crystal, case, functional, remark, initial-state adsorption energy E_ad (negative for binding) [eV], product energy relative to the separated reactants [eV]
(0001)-oriented β-Si3N4 covered by NH2 and NH species at respective areal densities of 6.0 and 6.0 per nm², "etch step (*N)2(*NH)TiF + HF(g) → (*N)2TiF2···*NH2 (HF adding across the Ti-N back bond (to *NH); Ti in place of the reacting Si atom), supercell cross-section 1.50 nm²", r2SCAN+rVV10, not checked against measurements, -0.75, -1.05